{"formula": "Ga2GeSb", "sg": "I-42d, #122", "xc": "DFT (r2SCAN)", "relative energy of the α-NaFeO2-type form [meV per atom]": 186}
{"formula": "CaSnP2", "sg": "I-42d, #122", "xc": "r²SCAN+rVV10", "relative energy of the α-NaFeO2-type form [meV per atom]": 7}